Calculated properties

We ran transition-state theory on r2SCAN+rVV10 on the reaction O-H* + Hf(NEtMe)4 → O-Hf(NEtMe)3* + HNEtMe (Hf(NEtMe)4 = tetrakis(ethylmethylamido)hafnium) at a full inhibitor layer of butylphosphonic acid (bound by BuPO3H2 + OH* → PC4H10O3* + H2O; 3.4 per nm²) on non-crystalline SiO2 with 4.1 surface OH groups per square nanometer (1.45 nm² cell, gas at 10 Pa) (remark: not checked against measurements; from a constrained structure, not a true saddle; one patch of a glass that a learned potential made; the final products' energy is unknown; the slab has a lower form; with estimated vibrations) and found that its base-10 logarithm of the per-site net rate in s⁻¹ at 150 °C, assuming no competing reactions is -60.3, its base-10 logarithm of the per-site net rate in s⁻¹ at 250 °C, assuming no competing reactions is -50.3 and its base-10 logarithm of the per-site net rate in s⁻¹ at 350 °C, assuming no competing reactions is -43.5.
We ran transition-state theory on r2SCAN+rVV10 on the reaction SiH3(NiPr2) → SiH3* + NiPr2* (SiH3(NiPr2) = (diisopropylamino)silane) at a full inhibitor layer of aniline (bound by aniline → C6H6N* + ½ H2; 2.6 per nm²) on clean Mo(110) surface (1.54 nm² cell, gas at 10 Pa) (remark: not checked against measurements; from a constrained structure, not a true saddle; the final products' energy is unknown; the inhibitors move aside, over an unknown barrier; with estimated vibrations) and found that its base-10 logarithm of the per-site net rate in s⁻¹ at 150 °C, assuming no competing reactions is -50.5, its base-10 logarithm of the per-site net rate in s⁻¹ at 250 °C, assuming no competing reactions is -41.2 and its base-10 logarithm of the per-site net rate in s⁻¹ at 350 °C, assuming no competing reactions is -34.8.
We ran transition-state theory on r2SCAN+rVV10 on the reaction C5H7O2* + H2O → Hacac + OH* at a full inhibitor layer of acetylacetone (enol) (bound by Hacac + OH* → C5H7O2* + H2O; 2.8 per nm²) on Cu2O(100) with 5.6 bridging OH per nm² (a model of copper's native oxide) (1.43 nm² cell, gas at 10 Pa) (remark: this method missed its lab check on layers' densities and losses; a higher saddle may lie on the way; the saddle covers only part of the step; the top comes before the co-reactant splits) and found that its base-10 logarithm of the per-site net rate in s⁻¹ at 150 °C, assuming no competing reactions is -3.3, its base-10 logarithm of the per-site net rate in s⁻¹ at 250 °C, assuming no competing reactions is -2.5, its base-10 logarithm of the per-site net rate in s⁻¹ at 350 °C, assuming no competing reactions is -2.0 and its base-10 logarithm of the per-site net rate in s⁻¹ at 450 °C, assuming no competing reactions is -1.6.
We ran transition-state theory on r2SCAN+rVV10 on the reaction [C6H13S]* + HfCp(NMe2)3 → NMe2* + [C6H13S]Hf(C5H5)(NMe2)2 (HfCp(NMe2)3 = (cyclopentadienyl)tris(dimethylamido)hafnium) at a full inhibitor layer of hexanethiol (bound by HexSH → C6H13S* + ½ H2; 6.1 per nm²), less one molecule per cell, on clean W(110) surface (1.48 nm² cell, gas at 10 Pa) (remark: not checked against measurements; from a constrained structure, not a true saddle; the final products' energy is unknown; the reference layer relaxed to a lower form; with estimated vibrations) and found that its base-10 logarithm of the per-site net rate in s⁻¹ at 150 °C, assuming no competing reactions is -82.0, its base-10 logarithm of the per-site net rate in s⁻¹ at 250 °C, assuming no competing reactions is -67.7 and its base-10 logarithm of the per-site net rate in s⁻¹ at 350 °C, assuming no competing reactions is -57.9.
When the reaction MoO2Cl2 → MoOCl2* + O* at a full inhibitor layer of (dimethylamino)trimethylsilane (bound by SiMe3(NMe2) → SiC5H14N* + ½ H2; 2.0 per nm²), less one molecule per cell, on clean Co(0001) surface (1.47 nm² cell, gas at 10 Pa) is calculated with transition-state theory on r2SCAN+rVV10 (remark: not checked against measurements; the product can fall back, so it assumes a further step that takes 1 s; with estimated vibrations), the base-10 logarithm of the per-site net rate in s⁻¹ at 250 °C, assuming no competing reactions is -4.7, the base-10 logarithm of the per-site net rate in s⁻¹ at 400 °C, assuming no competing reactions is -3.7 and the base-10 logarithm of the per-site net rate in s⁻¹ at 550 °C, assuming no competing reactions is -3.0.
We ran transition-state theory on HSE06-D3(BJ)//r2SCAN+rVV10 on the reaction C4H12NOSi* + H2 → C4H13NOSi + H* at a full inhibitor layer of bis(dimethylamino)dimethylsilane (bound by SiMe2(NMe2)2 + H* → SiC4H12N* + C2H7N; 3.1 per nm²) on non-crystalline Ta2O5 with 4.7 surface OH groups per square nanometer (1.27 nm² cell, gas at 10 Pa) (remark: r2SCAN+rVV10 missed its lab check on layers' densities and losses; an unconfirmed saddle; one patch of a glass that a learned potential made; the loss may only thin the layer; the slab has a lower form; with estimated vibrations) and found that its base-10 logarithm of the per-site net rate in s⁻¹ at 150 °C, assuming no competing reactions is -17.9, its base-10 logarithm of the per-site net rate in s⁻¹ at 250 °C, assuming no competing reactions is -12.8, its base-10 logarithm of the per-site net rate in s⁻¹ at 350 °C, assuming no competing reactions is -9.5 and its base-10 logarithm of the per-site net rate in s⁻¹ at 450 °C, assuming no competing reactions is -7.3.
We ran transition-state theory on ωB97M-V//r2SCAN+rVV10 on the reaction [C4H9S]* + HfCl4 → Cl* + [C4H9S]HfCl3 at a full inhibitor layer of butanethiol (bound by BuSH + OH* → C4H9S* + H2O; 2.7 per nm²) on non-crystalline TiO2 with 4.1 surface OH groups per square nanometer (1.46 nm² cell, gas at 10 Pa) (remark: not checked against measurements; in the adsorbed product the ligand only bridges to the surface; no saddle was found; one patch of a glass that a learned potential made; the product can fall back, so it assumes a further step that takes 1 s; the products lie above the transition state; with estimated vibrations) and found that its base-10 logarithm of the per-site net rate in s⁻¹ at 150 °C, assuming no competing reactions is -9.2, its base-10 logarithm of the per-site net rate in s⁻¹ at 250 °C, assuming no competing reactions is -6.5 and its base-10 logarithm of the per-site net rate in s⁻¹ at 350 °C, assuming no competing reactions is -2.3.
When the reaction O-H* + MoO2Cl2 → O-MoOCl2(OH)* on 4H-SiC(0001) with each outermost Si atom capped by a single OH (0.98 nm² cell, gas at 10 Pa) is calculated with transition-state theory on HSE06-D3(BJ)//r2SCAN+rVV10 (remark: r2SCAN+rVV10 missed its lab check on sticking probabilities; a higher saddle may lie on the way; a lower path may exist; an unconfirmed saddle; on the hexagonally stacked one of this polytype's two terraces; the product can fall back, so it assumes a further step that takes 1 s; with estimated vibrations), the base-10 logarithm of the per-site net rate in s⁻¹ at 150 °C, assuming no competing reactions is -15.4, the base-10 logarithm of the per-site net rate in s⁻¹ at 250 °C, assuming no competing reactions is -12.9, the base-10 logarithm of the per-site net rate in s⁻¹ at 350 °C, assuming no competing reactions is -12.5 and the base-10 logarithm of the per-site net rate in s⁻¹ at 450 °C, assuming no competing reactions is -12.9.
We ran transition-state theory on r2SCAN+rVV10 on the reaction HfCp(NMe2)3 → C11H22HfN3* + H* (by C-H scission; HfCp(NMe2)3 = (cyclopentadienyl)tris(dimethylamido)hafnium) at a full inhibitor layer of benzaldehyde (bound by benzaldehyde → C7H5O* + ½ H2; 2.5 per nm²) on clean Ru(0001) surface (1.57 nm² cell, gas at 10 Pa) (remark: not checked against measurements; a product has no bond to the surface, and might desorb; assumes that the H is carried off; with estimated vibrations) and found that its base-10 logarithm of the per-site net rate in s⁻¹ at 150 °C, assuming no competing reactions is -8.7, its base-10 logarithm of the per-site net rate in s⁻¹ at 250 °C, assuming no competing reactions is -8.4 and its base-10 logarithm of the per-site net rate in s⁻¹ at 350 °C, assuming no competing reactions is -8.1.
When the reaction C2F3O2* → C2F3O* + O* at a full inhibitor layer of CF3COOH (bound by CF3COOH → C2O2F3* + ½ H2; 6.1 per nm²) on clean Cu(111) surface (1.48 nm² cell) is calculated with transition-state theory on r2SCAN+rVV10 (remark: this method missed its lab check on layers' densities and losses; faster ways of decomposing weren't searched; other bonds change too; the product can fall back, so it assumes a further step that takes 1 s; the products may lie far above their lowest places), the base-10 logarithm of the per-site net rate in s⁻¹ at 150 °C, assuming no competing reactions is -22.4, the base-10 logarithm of the per-site net rate in s⁻¹ at 250 °C, assuming no competing reactions is -18.2, the base-10 logarithm of the per-site net rate in s⁻¹ at 350 °C, assuming no competing reactions is -15.2 and the base-10 logarithm of the per-site net rate in s⁻¹ at 450 °C, assuming no competing reactions is -13.1.
When the reaction Si-H* + Si3H8 → Si-SiH3* + SiH3(SiH3) on Si(100)-(2×1) with H-Si-Si-H surface dimers (one H per dimer atom) (1.18 nm² cell, gas at 10 Pa) is calculated with transition-state theory on r2SCAN+rVV10 (remark: this method missed its lab check on sticking probabilities), the base-10 logarithm of the per-site net rate in s⁻¹ at 150 °C, assuming no competing reactions is -21.0, the base-10 logarithm of the per-site net rate in s⁻¹ at 250 °C, assuming no competing reactions is -17.1, the base-10 logarithm of the per-site net rate in s⁻¹ at 350 °C, assuming no competing reactions is -14.3 and the base-10 logarithm of the per-site net rate in s⁻¹ at 450 °C, assuming no competing reactions is -12.3.
When the reaction [C2H3O2]* + Mo(PhEt)2 → [C2H3O2]Mo(PhEt)* + PhEt (Mo(PhEt)2 = bis(ethylbenzene)molybdenum) at a full inhibitor layer of acetic acid (bound by AcOH → C2H3O2* + ½ H2; 5.6 per nm²) on bare TiN(100) (1.78 nm² cell, gas at 10 Pa) is calculated with transition-state theory on rev-vdW-DF2//r2SCAN+rVV10 (remark: not checked against measurements; a spectator ligand has slipped on or left its metal; an unconfirmed saddle; with estimated vibrations), the base-10 logarithm of the per-site net rate in s⁻¹ at 150 °C, assuming no competing reactions is -40.8, the base-10 logarithm of the per-site net rate in s⁻¹ at 250 °C, assuming no competing reactions is -33.4 and the base-10 logarithm of the per-site net rate in s⁻¹ at 350 °C, assuming no competing reactions is -28.3.
We ran transition-state theory on rev-vdW-DF2//r2SCAN+rVV10 on the reaction Si(nPr)(OMe)3 → Si(nPr)(OMe)2* + OMe* (Si(nPr)(OMe)3 = trimethoxy(propyl)silane) on amorphous MoO3 with 4.1 OH/nm² (model of the native oxide on Mo) (1.46 nm² cell, gas at 10 Pa) (remark: this method missed its lab check on sticking probabilities; from a constrained structure, not a true saddle; one patch of a glass that a learned potential made; the product can fall back, so it assumes a further step that takes 1 s; with estimated vibrations) and found that its base-10 logarithm of the per-site net rate in s⁻¹ at 150 °C, assuming no competing reactions is -2.4, its base-10 logarithm of the per-site net rate in s⁻¹ at 250 °C, assuming no competing reactions is -5.0, its base-10 logarithm of the per-site net rate in s⁻¹ at 350 °C, assuming no competing reactions is -6.8 and its base-10 logarithm of the per-site net rate in s⁻¹ at 450 °C, assuming no competing reactions is -8.1.
We ran transition-state theory on r2SCAN+rVV10 on the reaction Mo(NMe2)4 → C8H23MoN4* + H* (by C-H scission; Mo(NMe2)4 = tetrakis(dimethylamido)molybdenum) on clean C54-TiSi2(001) surface (1.57 nm² cell, gas at 10 Pa) (remark: this method missed its lab check on sticking probabilities; assumes that the H is carried off; other bonds change too; the slab has a lower form) and found that its base-10 logarithm of the per-site net rate in s⁻¹ at 150 °C, assuming no competing reactions is 4.1, its base-10 logarithm of the per-site net rate in s⁻¹ at 250 °C, assuming no competing reactions is 4.1, its base-10 logarithm of the per-site net rate in s⁻¹ at 350 °C, assuming no competing reactions is 4.1 and its base-10 logarithm of the per-site net rate in s⁻¹ at 450 °C, assuming no competing reactions is 4.1.
When the reaction N-H* + MoO2Cl2 → N-MoO2Cl* + HCl at a full inhibitor layer of trichloro(propyl)silane (bound by Si(nPr)Cl3 + H* → SiC3H7Cl2* + HCl; 2.6 per nm²), less one molecule per cell, on a-Si3N4 surface bearing 4.3 NH2 groups and 4.3 NH groups per nm² (1.16 nm² cell, gas at 10 Pa) is calculated with transition-state theory on r2SCAN+rVV10 (remark: not checked against measurements; from a constrained structure, not a true saddle; its edge-sharing tetrahedra may be unusually reactive; one patch of a glass that a learned potential made; the slab has a lower form; with estimated vibrations), the base-10 logarithm of the per-site net rate in s⁻¹ at 250 °C, assuming no competing reactions is -3.9, the base-10 logarithm of the per-site net rate in s⁻¹ at 400 °C, assuming no competing reactions is -3.1 and the base-10 logarithm of the per-site net rate in s⁻¹ at 550 °C, assuming no competing reactions is -2.6.
We ran transition-state theory on optB88-vdW//r2SCAN+rVV10 on the reaction [C5H7O2]* + MoCl5 → Cl* + [C5H7O2]MoCl4* at a full inhibitor layer of acetylacetone (enol) (bound by Hacac + OH* → C5H7O2* + H2O; 2.8 per nm²), less one molecule per cell, on wurtzite CoO(0001) with 5.7 bridging OH per nm² (a model of cobalt's native oxide) (1.40 nm² cell, gas at 10 Pa) (remark: not checked against measurements; in the adsorbed product the ligand only bridges to the surface; its electronic state is in doubt; other bonds change too; the product can fall back, so it assumes a further step that takes 1 s; this method nearly closes the oxide's gap; with estimated vibrations) and found that its base-10 logarithm of the per-site net rate in s⁻¹ at 250 °C, assuming no competing reactions is -11.2, its base-10 logarithm of the per-site net rate in s⁻¹ at 400 °C, assuming no competing reactions is -8.6 and its base-10 logarithm of the per-site net rate in s⁻¹ at 550 °C, assuming no competing reactions is -6.9.
When the reaction O-H* + HfCl4 → O-HfCl3* + HCl at a full inhibitor layer of bis(dimethylamino)dimethylsilane (bound by SiMe2(NMe2)2 + H* → SiC4H12N* + C2H7N; 2.3 per nm²) on hydroxylated monoclinic ZrO2(-111) facet bearing 4.5 bridging OH groups per square nanometer (1.33 nm² cell, gas at 10 Pa) is calculated with transition-state theory on optB88-vdW//r2SCAN+rVV10 (remark: not checked against measurements; a higher saddle may lie on the way; from a constrained structure, not a true saddle; other bonds change too; the reference layer relaxed to a lower form; the true top may be higher; with estimated vibrations), the base-10 logarithm of the per-site net rate in s⁻¹ at 150 °C, assuming no competing reactions is -28.9, the base-10 logarithm of the per-site net rate in s⁻¹ at 250 °C, assuming no competing reactions is -23.5 and the base-10 logarithm of the per-site net rate in s⁻¹ at 350 °C, assuming no competing reactions is -19.7.
We ran transition-state theory on optB88-vdW//r2SCAN+rVV10 on the reaction aniline → NHPh* + H* (by N-H scission) on amorphous Al2O3 with no terminating surface groups (1.11 nm² cell, gas at 10 Pa) (remark: r2SCAN+rVV10 missed its lab check on sticking probabilities; one patch of a glass that a learned potential made; the product can fall back, so it assumes a further step that takes 1 s) and found that its base-10 logarithm of the per-site net rate in s⁻¹ at 150 °C, assuming no competing reactions is -0.2, its base-10 logarithm of the per-site net rate in s⁻¹ at 250 °C, assuming no competing reactions is -0.1, its base-10 logarithm of the per-site net rate in s⁻¹ at 350 °C, assuming no competing reactions is -0.3 and its base-10 logarithm of the per-site net rate in s⁻¹ at 450 °C, assuming no competing reactions is -1.9.
When the reaction C3H9Si* + H2O → C3H10OSi + H* at a full inhibitor layer of (dimethylamino)trimethylsilane (bound by SiMe3(NMe2) + H* → SiC3H9* + C2H7N; 2.5 per nm²) on non-crystalline HfO2 with 6.7 surface OH groups per square nanometer (1.19 nm² cell, gas at 10 Pa) is calculated with transition-state theory on ωB97M-V//r2SCAN+rVV10 (remark: r2SCAN+rVV10 missed its lab check on layers' densities and losses; a higher saddle may lie on the way; one patch of a glass that a learned potential made; with estimated vibrations), the base-10 logarithm of the per-site net rate in s⁻¹ at 150 °C, assuming no competing reactions is -11.1, the base-10 logarithm of the per-site net rate in s⁻¹ at 250 °C, assuming no competing reactions is -8.9, the base-10 logarithm of the per-site net rate in s⁻¹ at 350 °C, assuming no competing reactions is -7.4 and the base-10 logarithm of the per-site net rate in s⁻¹ at 450 °C, assuming no competing reactions is -6.3.